DFT results

Task: estimate the DD-RSH-CAM result for a manganese dopant on an indium site ($\mathrm{Mn_{In}}$) in Al1 In1 P2 [P$\bar{4}$m2] (remark: this method missed its lab check).
Answer: highest stable charge state 0.00 e and lowest stable net charge -1 e

Q: What does HSE06 give for a gold dopant on a gallium site ($\mathrm{Au_{Ga}}$) in Al3 Ga1 P4 [P$\bar{4}$3m] (alloy with an ordered atomic arrangement)?
A: The highest stable charge state is 1 e and the lowest stable net charge is -2 e.

Q: What does r²SCAN+rVV10 with HSE06 band edges give for interstitial aluminum ($\mathrm{Al_{i}}$) in galena (lead sulfide) [Fm$\bar{3}$m] (remark: a further charge may be stable; a lower state may be missing; this method missed its lab check)?
A: The highest stable charge state is 3 e and the lowest stable net charge is 0.00 e.

Task: estimate the r²SCAN with HSE06 band edges result for interstitial hydrogen ($\mathrm{H_{i}}$) in Mg1 Se8 Zn7 [F$\bar{4}$3m] (alloy with an ordered atomic arrangement) (remark: a lower state may be missing).
Answer: highest stable charge state 1 e and lowest stable net charge -1 e

Q: What does HSE06 give for Sr on Mo's site in 3R-MoS2 [R3m] (remark: a further charge may be stable)?
A: The highest stable charge state is 0.00 e.

Task: estimate the r²SCAN with HSE06 band edges result for a gadolinium dopant on a niobium site ($\mathrm{Gd_{Nb}}$) in ferroelectric lithium niobate [R3c] (remark: a further charge may be stable).
Answer: highest stable charge state 4 e and lowest stable net charge -2 e

Task: estimate the r²SCAN with HSE06 band edges result for interstitial gold ($\mathrm{Au_{i}}$) in hexagonal indium nitride (remark: a lower state may be missing; a further charge may be stable; this method missed its lab check).
Answer: highest stable charge state 1 e and lowest stable net charge 0.00 e

Q: What does HSE06 give for a platinum dopant on a lead site ($\mathrm{Pt_{Pb}}$) in tetragonal lead titanate (remark: a further charge may be stable; a charge may not be stable)?
A: The highest stable charge state is 4 e.

Q: What does DD-RSH-CAM give for Co on Ga's site in Ga3AlP4 [P-43m] (an ordered alloy) (remark: this method missed its lab check)?
A: The highest stable charge state is 0.00 e and the lowest stable net charge is -1 e.

Task: estimate the HSE06 result for a molybdenum dopant on a cadmium site ($\mathrm{Mo_{Cd}}$) in Cd1 Mg3 Te4 [P$\bar{4}$3m] (alloy with an ordered atomic arrangement).
Answer: highest stable charge state 2 e and lowest stable net charge -1 e

Task: estimate the HSE06 result for a scandium dopant on an yttrium site ($\mathrm{Sc_{Y}}$) in YAG garnet (remark: the carriers may be the host's own; a charge may not be stable).
Answer: highest stable charge state 2 e and lowest stable net charge -1 e

Q: What does r²SCAN+rVV10 with HSE06 band edges give for a magnesium dopant on a molybdenum site ($\mathrm{Mg_{Mo}}$) in 2H-molybdenum ditelluride (remark: a charge may not be stable)?
A: The highest stable charge state is 1 e.